ordered Hf2Fe2CuRhAl0.5In1.5 (Fmm2, #42), biaxially strained by -0.5% in the (001) plane | DFT (PBEsol) | longest distance from Al to its first shell of neighbours: 2.630 Å | strain normal to the (001) plane: 0.625 %
SiP2O6F2 (P-3, #147), biaxially strained by +0.75% in the (0001) plane | r²SCAN+D3(BJ) | volume: 11.2 Å³/atom
Ba2ZnWO6 (Fm-3m) | DFT (PBEsol) | bulk modulus: 143 GPa
Pb3Mn5S8 (P3m1, #156) | HSE06 hybrid DFT (remark: not the ground state) | largest spin moment on one atom: 4.539 μB
Sc4RhCo2Hg (R-3m), +2.4% biaxial strain in the (0001) plane | r2SCAN meta-GGA | magnetic moment: 0.28 μB/atom
Mo7Co (Im-3m, #229) | PET-OMat-S (machine-learned potential) | shear modulus (Hill average): 97.92 GPa | Young's modulus (Hill average): 257.9 GPa | elastic constant C11: 354.2 GPa | elastic constant C12: 175.0 GPa | elastic constant C44: 103.9 GPa | Poisson's ratio (Hill average): 0.317
YCr2AlO6 (R3) | r2SCAN meta-GGA | shear modulus (Hill average): 99.25 GPa | Young's modulus (Hill average): 256.6 GPa | elastic constant C11: 357.5 GPa | elastic constant C12: 171.2 GPa | elastic constant C13: 134.0 GPa | elastic constant C33: 286.0 GPa
CrS2 (P-3m1, #164) | SevenNet-l3i5 (machine-learned potential) (remark: doubtful: it includes the strain energy of another functional's geometry) | formation energy: -0.54 eV/atom